r2SCAN+D4 predicts that CuCl₂ in No. 123 has an average vF of 4.706 10⁵ m/s.
DFT (LDA) predicts that MgSnO₂ in No. 99 has a theoretical energy band gap of 1.39 eV.